Crystal	System	Functional	Remark	Minimum Zr–O bond length [Å]	Largest bonded Zr–O distance [Å]	Substrate–adsorbate bond distance d(Zr–F) [Å]
hydroxylated monoclinic ZrO2(-111), with 4.5 bridging OH per nm²	surface Zr atom (bonded to 6 O, and to F of the adsorbate; 1.2 Å below the adsorbate-free surface's top heavy atom) beside reacted CF2 (split into CHFO (with OH from the slab, on Zr) and F (on Zr)), coverage 0.75 per nm²	r2SCAN+rVV10	other products may be lower	2.12	2.30	2.00